Calculations on BeBr4Ca in Cmcm with r2SCAN yield a static k value of 7.